Calculated properties

wurtzite GaN in P63mc, Mn on Ga's site next to a vacancy of Ga, charge +1, spin 2, about C1 symmetry, nucleus: Mn with 4 N at 1.68 to 1.86 Å, part of the defect and with the most spin
functional: hybrid DFT (HSE06)
remark: transition-metal guests' couplings missed their lab check; a state with opposed spins is lower; the ground state is unsure; the orbital term is left out, and may be large
smallest-magnitude principal value of the ⁵⁵Mn hyperfine tensor: -9.51 MHz
⁵⁵Mn principal hyperfine coupling constant of intermediate magnitude: -32.9 MHz
⁵⁵Mn hyperfine matrix eigenvalue with the largest absolute value: -76.3 MHz
core-polarisation part of the ⁵⁵Mn Fermi contact term: -134 MHz